Simulation summary

Task: estimate the DFT-LDA result for VFePt₂ [P4/mmm] (remark: doubtful).
Answer: net moment 0.2 μB/atom

Q: What does HSE06 hybrid DFT give for AgCdInS3 [Cm]?
A: The volume is 25 Å³/atom.

Task: estimate the r2SCAN+D3(BJ) result for NbSeS [R3m] (m/n superlattice, m = 1, n = 1).
Answer: density of states within about 0.4 eV of the Fermi level 0.533 states/eV per atom

Task: estimate the HSE06+BSE result for KInS2 [C2].
Answer: refractive index at 589 nm with excitons 2.185

Task: estimate the r2SCAN+D3(BJ) result for HfTiS₄ [P3̄m1] (m/n superlattice, m = 3, n = 3).
Answer: density 4.729 g/cm³, mean distance to the nearest neighbour 2.482 Å, lattice constant a 3.529 Å, lattice constant c 34.63 Å, mean distance from Hf to its 6 nearest neighbours 2.518 Å and mean distance from Ti to its 6 nearest neighbours 2.446 Å

Q: What does HSE06 hybrid DFT give for CoNiInBi [Pmn2₁] (remark: doubtful: it includes the strain energy of another functional's geometry)?
A: The energy of formation is 0.2 eV/atom.

Task: estimate the r2SCAN meta-GGA result for Ni4SnBiSb2 [Pmm2] (2 + 2 superlattice).
Answer: energy of formation 0.0 eV/atom

Task: estimate the r2SCAN+SOC result for GdLuO3 [P-3m1] (2 + 2 superlattice).
Answer: hole mass (harmonic mean over directions) 1.010 m_e, largest spin moment on one atom 6.726 μB and largest orbital moment on one atom, in size 0.005 μB

Task: estimate the v2-sregTM result for MgAl₂Se₂S₂ [C2] (m/n superlattice, m = 1, n = 1).
Answer: mean electron mass 0.44 m_e

Task: estimate the r2SCAN meta-GGA result for CuAuAgIn [P2₁/m] (m/n superlattice, m = 2, n = 2) (remark: doubtful: it includes the strain energy of another functional's geometry).
Answer: energy of formation 0.0 eV/atom

Task: estimate the r2SCAN+SOC result for MgHf₂C [R3̄m].
Answer: energy of formation -0.6 eV/atom

Task: estimate the DFT (PBEsol) result for Co₂Ir₂Rh [P4/n] (m/n superlattice, m = 2, n = 2).
Answer: volume 13 Å³/atom

Q: What does r2SCAN+rVV10 give for Hf₄Cr₂ZnCd [Pmmm] (m/n superlattice, m = 2, n = 2)?
A: The energy of formation is 0.0 eV/atom.

Task: estimate the r2SCAN meta-GGA result for NbAgIrCu [Pmmm].
Answer: volume 15 Å³/atom

Q: What does r2SCAN+rVV10 give for Pb3SnSe2Te2 [Cm]?
A: The median energy of the optical transitions is 2.391 eV.

Task: estimate the r2SCAN meta-GGA result for Ta₂Nb₂Mn₃Fe [Pmm2] (m/n superlattice, m = 4, n = 4) (remark: doubtful: it includes the strain energy of another functional's geometry).
Answer: energy of formation 0.0 eV/atom

Task: estimate the r2SCAN meta-GGA result for BaMgO₄ [C2].
Answer: volume 13 Å³/atom

Q: What does DFT (PBEsol) give for Ta₂AsP [Cm]?
A: The computed band gap is 0.0 eV.

Q: What does rVV10 give for a sheet of BSe?
A: The energy of formation is -0.1 eV/atom.

Task: estimate the r2SCAN meta-GGA result for 1T-lithium titanium disulfide [P3̄m1].
Answer: energy of formation -1.7 eV/atom

Task: estimate the WC result for Ag2AuIn [P3m1].
Answer: density of states within about 0.4 eV of the Fermi level 0.259 states/eV per atom

Q: What does HSE06 hybrid DFT give for SrCaF₄ [P4/nmm] (m/n superlattice, m = 2, n = 2)?
A: The density is 3.765 g/cm³, the mean distance to the nearest neighbour is 2.431 Å, the lattice constant a is 3.982 Å, the lattice constant c is 11.33 Å, the mean distance from Ca to its 8 nearest neighbours is 2.405 Å and the mean distance from Sr to its 8 nearest neighbours is 2.483 Å.

Q: What does DFT-LDA give for a sheet of ZnSnO3 (two layers, parallel, O over Zn)?
A: The binding energy of the two layers is 0.745 J/m².

Q: What does r2SCAN meta-GGA give for Pt2Pd2SiGe [P4/nmm] (2 + 2 superlattice)?
A: The density is 12.56 g/cm³, the mean distance to the nearest neighbour is 2.393 Å, the lattice constant a is 3.837 Å, the lattice constant c is 12.64 Å, the mean distance from Si to its 9 nearest neighbours is 2.603 Å and the mean distance from Ge to its 9 nearest neighbours is 2.648 Å.